{"compound": "fluorinated (111) facet of bixbyite Y2O3 carrying 3.1 F per square nanometre", "system": "reaction Y* + 3 F* + 2 Hhfac(g) → Y vacancy + YF(hfac)2(g) + 2 HF(g) at a top Y atom (originally bonded to 3 O and 3 F), A = 1.94 nm² per surface cell", "method": "ωB97M-V//r2SCAN+rVV10", "remark": "r2SCAN+rVV10 missed its lab check on which materials etch", "overall reaction energy per atom removed [eV]": 7.54}
{"compound": "F-terminated m-ZrO2(-111) (18.0 F nm⁻²)", "system": "reaction Zr* + 4 F* + 4 SiH4(g) → Zr vacancy + ZrH4(g) + 4 SiH3F(g) at a top Zr atom (originally bonded to already come out onto the surface, 6.4 Å from its site, and has 6 F), after surface restructuring, in a cell of 1.33 nm²", "method": "r2SCAN+rVV10", "remark": "this method missed its lab check on which materials etch; the surface has many rebuilt forms, and lower ones may exist; the surface is metastable, as it has a lower form", "overall reaction energy per atom removed [eV]": 7.59}
{"compound": "HfF4(100)", "system": "reaction Hf* + 4 F* + 4 SiCl4(g) → Hf vacancy + HfCl4(g) + 4 SiFCl3(g) at a top Hf atom (originally bonded to 6 F), A = 1.52 nm² per surface cell", "method": "RPBE//r2SCAN+rVV10", "remark": "r2SCAN+rVV10 missed its lab check on which materials etch", "overall reaction energy per atom removed [eV]": -0.14}
{"compound": "α-AlF3(01-12) with an added AlF3 monomer", "system": "reaction Al* + 3 F* + CO(g) → AlF3(CO)(g) at the added Al atom (originally bonded to 5 F), A = 1.92 nm² per surface cell", "method": "rev-vdW-DF2//r2SCAN+rVV10", "remark": "not checked against measurements", "overall reaction energy per atom removed [eV]": 2.21}
{"compound": "bulk solid ZnF2", "space_group": "P42/mnm", "system": "etch reaction ZnF2(s) + 2 HNMe2(g) → Zn(NMe2)2(g) + 2 HF(g)", "method": "HSE06-D3(BJ)//r2SCAN+rVV10", "remark": "only r2SCAN+rVV10 has a lab check's verdict", "overall reaction energy per atom removed [eV]": 3.76}
{"compound": "ScF3(100) at its fivefold site", "system": "reaction Sc* + 3 F* + 2 Sn(acac)2(g) → Sc vacancy + ScF(acac)2(g) + 2 SnF(acac)(g) at a top Sc atom (originally bonded to 5 F), A = 1.62 nm² per surface cell", "method": "RPBE//r2SCAN+rVV10", "remark": "r2SCAN+rVV10 missed its lab check on which materials etch; the vacancy's form may be peculiar to r2SCAN+rVV10", "overall reaction energy per atom removed [eV]": 2.84}
{"compound": "Mo bulk crystal", "space_group": "Im-3m", "system": "etch reaction Mo(s) + 5 CO(g) → Mo(CO)5(g)", "method": "rev-vdW-DF2//r2SCAN+rVV10", "remark": "only r2SCAN+rVV10 has a lab check's verdict", "overall reaction energy per atom removed [eV]": -3.27}
{"compound": "MgCl2(10-14)", "system": "reaction Mg* + 2 Cl* + CH4(g) → Mg vacancy + MgCl(CH3)(g) + HCl(g) at a top Mg atom (originally bonded to 5 Cl), A = 1.56 nm² per surface cell", "method": "HSE06-D3(BJ)//r2SCAN+rVV10", "remark": "r2SCAN+rVV10 missed its lab check on which materials etch", "overall reaction energy per atom removed [eV]": 5.65}
{"compound": "bulk solid MgF2", "space_group": "P42/mnm", "system": "etch reaction MgF2(s) + pyridine(g) → MgF2(py)(g) (py = pyridine)", "method": "rev-vdW-DF2//r2SCAN+rVV10", "remark": "only r2SCAN+rVV10 has a lab check's verdict", "overall reaction energy per atom removed [eV]": 2.45}
{"compound": "CoCl2(10-14) with an extra CoCl2 formula unit", "system": "reaction Co* + 2 Cl* + Hacac(g) → CoCl(acac)(g) + HCl(g) at the added Co atom (originally bonded to 4 Cl), A = 1.49 nm² per surface cell", "method": "HSE06-D3(BJ)//r2SCAN+rVV10", "remark": "r2SCAN+rVV10 missed its lab check on which materials etch", "overall reaction energy per atom removed [eV]": 1.12}
{"compound": "am-HfO2 with 6.7 F per nm² of surface", "system": "reaction Hf* + 4 F* + 4 HCl(g) → Hf vacancy + HfCl4(g) + 4 HF(g) at a top Hf atom (originally bonded to 5 F and 1 O), A = 1.19 nm² per surface cell", "method": "HSE06-D3(BJ)//r2SCAN+rVV10", "remark": "r2SCAN+rVV10 missed its lab check on which materials etch; one patch of a glass that a learned potential made; the surface is metastable, as it has a lower form", "overall reaction energy per atom removed [eV]": 4.47}
{"compound": "SnF4(001)", "system": "reaction Sn* + 4 F* + 2 HCl(g) → Sn vacancy + SnF2Cl2(g) + 2 HF(g) at a top Sn atom (originally bonded to 6 F), A = 1.65 nm² per surface cell", "method": "rev-vdW-DF2//r2SCAN+rVV10", "remark": "r2SCAN+rVV10 missed its lab check on which materials etch", "overall reaction energy per atom removed [eV]": 2.48}
{"compound": "bulk solid MnCl2", "space_group": "R-3m", "system": "etch reaction MnCl2(s) + 2 Hacac(g) → Mn(acac)2(g) + 2 HCl(g)", "method": "r2SCAN+rVV10", "overall reaction energy per atom removed [eV]": 2.14}
{"compound": "fluorinated rutile SnO2(110), with 9.3 F per nm²", "system": "reaction Sn* + 4 F* + Si(CH3)3(OCH3)(g) → Sn vacancy + SnF3(OCH3)(g) + SiF(CH3)3(g) at a top Sn atom (originally bonded to 5 O and 1 F), 1.29 nm² cell", "method": "r2SCAN+rVV10", "remark": "this method missed its lab check on which materials etch; sensitive to the slab's thickness", "overall reaction energy per atom removed [eV]": 5.63}
{"compound": "InF3(01-12)", "system": "reaction In* + 3 F* + 2 Ga(NMe2)3(g) → In vacancy + InF(NMe2)2(g) + 2 GaF(NMe2)2(g) at a top In atom (originally bonded to 6 F), A = 1.17 nm² per surface cell", "method": "r2SCAN+rVV10", "remark": "this method missed its lab check on which materials etch", "overall reaction energy per atom removed [eV]": 4.57}
{"compound": "ZrF4 in amorphous form", "system": "reaction Zr* + 4 F* + 2 HCl(g) → Zr vacancy + ZrF2Cl2(g) + 2 HF(g) at a top Zr atom (originally bonded to 6 F), A = 1.39 nm² per surface cell", "method": "HSE06-D3(BJ)//r2SCAN+rVV10", "remark": "r2SCAN+rVV10 missed its lab check on which materials etch; one site of one small amorphous model", "overall reaction energy per atom removed [eV]": 3.02}
{"compound": "bulk solid CuCl2", "space_group": "C2/m", "system": "etch reaction CuCl2(s) + N2H4(g) → CuCl2(N2H4)(g)", "method": "rev-vdW-DF2//r2SCAN+rVV10", "remark": "only r2SCAN+rVV10 has a lab check's verdict", "overall reaction energy per atom removed [eV]": 0.30}
{"compound": "bulk LiF", "space_group": "Fm-3m", "system": "etch reaction LiF(s) + C2H6(g) → Li(C2H5)(g) + HF(g)", "method": "rev-vdW-DF2//r2SCAN+rVV10", "remark": "only r2SCAN+rVV10 has a lab check's verdict", "overall reaction energy per atom removed [eV]": 5.53}
{"compound": "(101) facet of anatase TiO2, fluorinated with 10.3 F per nm²", "system": "reaction Ti* + 4 F* + 3 Hacac(g) → Ti vacancy + TiF(acac)3(g) + 3 HF(g) at a top Ti atom (originally bonded to 4 O and 2 F), A = 1.16 nm² per surface cell", "method": "r2SCAN+rVV10", "remark": "this method missed its lab check on which materials etch", "overall reaction energy per atom removed [eV]": 4.33}
{"compound": "LaF3(0001)", "system": "reaction La* + 3 F* + 2 Zn(C2H5)2(g) → La vacancy + LaF(C2H5)2(g) + 2 ZnF(C2H5)(g) at a top La atom (originally bonded to 9 F), A = 1.33 nm² per surface cell", "method": "r2SCAN+rVV10", "remark": "this method missed its lab check on which materials etch", "overall reaction energy per atom removed [eV]": 9.24}
{"compound": "bulk solid GaF3", "space_group": "R-3c", "system": "etch reaction GaF3(s) + TMEDA(g) → GaF3(TMEDA)(g) (TMEDA = tetramethylethylenediamine)", "method": "r2SCAN+rVV10", "overall reaction energy per atom removed [eV]": 0.56}
{"compound": "unmodified α-Al2O3(0001) surface", "system": "reaction Al* + 3 HCl(g) + 2 CO(g) → Al vacancy holding 3 H + AlCl3(CO)2(g) at a top Al atom (originally bonded to 3 O), A = 1.37 nm² per surface cell", "method": "r2SCAN+rVV10", "remark": "not checked against measurements; the last uptake includes an O atom's return to its site", "overall reaction energy per atom removed [eV]": -2.35}
{"compound": "bulk In2O3", "space_group": "Ia-3", "system": "etch reaction 1/2 In2O3(s) + 3 CH3SH(g) → In(SCH3)3(g) + 1.5 H2O(g)", "method": "r2SCAN+rVV10", "overall reaction energy per atom removed [eV]": 0.80}
{"compound": "bulk ZnO", "space_group": "P63mc", "system": "etch reaction ZnO(s) + 2 Hacac(g) → Zn(acac)2(g) + H2O(g)", "method": "RPBE//r2SCAN+rVV10", "remark": "only r2SCAN+rVV10 has a lab check's verdict", "overall reaction energy per atom removed [eV]": -0.16}
{"compound": "bulk solid HfF4", "space_group": "C2/c", "system": "etch reaction HfF4(s) + 3 CH3SH(g) → HfF(SCH3)3(g) + 3 HF(g)", "method": "ωB97M-V//r2SCAN+rVV10", "remark": "only r2SCAN+rVV10 has a lab check's verdict", "overall reaction energy per atom removed [eV]": 5.56}
{"compound": "bulk solid NiCl2", "space_group": "R-3m", "system": "etch reaction NiCl2(s) + PMe3(g) → NiCl2(PMe3)(g)", "method": "RPBE//r2SCAN+rVV10", "remark": "only r2SCAN+rVV10 has a lab check's verdict; a structure isn't fully relaxed; another spin state is close in energy", "overall reaction energy per atom removed [eV]": -0.49}
{"compound": "CdF2(111)", "system": "reaction Cd* + 2 F* + SiCl4(g) → Cd vacancy + CdFCl(g) + SiFCl3(g) at a top Cd atom (originally bonded to 7 F), A = 1.50 nm² per surface cell", "method": "ωB97M-V//r2SCAN+rVV10", "remark": "r2SCAN+rVV10 missed its lab check on which materials etch", "overall reaction energy per atom removed [eV]": 3.32}
{"compound": "Rh(111) slab with an adatom", "system": "reaction Rh* + 2 Hacac(g) → Rh(acac)2(g) + H2(g) at the added Rh atom (originally bonded to 3 Rh), A = 1.55 nm² per surface cell", "method": "rev-vdW-DF2//r2SCAN+rVV10", "remark": "not checked against measurements; its electronic state is in doubt; r2SCAN+rVV10's magnetism here may be an artefact", "overall reaction energy per atom removed [eV]": 0.42}
{"compound": "β-phase PbF2(111)", "system": "reaction Pb* + 2 F* + Hhfac(g) → Pb vacancy + PbF(hfac)(g) + HF(g) at a top Pb atom (originally bonded to 7 F), A = 1.35 nm² per surface cell", "method": "RPBE//r2SCAN+rVV10", "remark": "r2SCAN+rVV10 missed its lab check on which materials etch; the vacancy's form may be peculiar to r2SCAN+rVV10", "overall reaction energy per atom removed [eV]": 2.69}
{"compound": "δ-ZnCl2(100)", "system": "reaction Zn* + 2 Cl* + H(Me2amd)(g) → Zn vacancy + ZnCl(Me2amd)(g) + HCl(g) (Me2amd = N,N'-dimethylacetamidinate) at a top Zn atom (originally bonded to 4 Cl), 1.82 nm² cell", "method": "rev-vdW-DF2//r2SCAN+rVV10", "remark": "r2SCAN+rVV10 missed its lab check on which materials etch", "overall reaction energy per atom removed [eV]": 2.72}
{"compound": "bulk MgO", "space_group": "Fm-3m", "system": "etch reaction MgO(s) + 2 Hacnac(g) → Mg(acnac)2(g) + H2O(g) (acnac = 4-iminopent-2-en-2-olate)", "method": "rev-vdW-DF2//r2SCAN+rVV10", "remark": "only r2SCAN+rVV10 has a lab check's verdict", "overall reaction energy per atom removed [eV]": 0.83}
{"compound": "bulk Ga2O3", "space_group": "C2/m", "system": "etch reaction 1/2 Ga2O3(s) + 3 HCl(g) + PMe3(g) → GaCl3(PMe3)(g) + 1.5 H2O(g)", "method": "ωB97M-V//r2SCAN+rVV10", "remark": "only r2SCAN+rVV10 has a lab check's verdict", "overall reaction energy per atom removed [eV]": -1.51}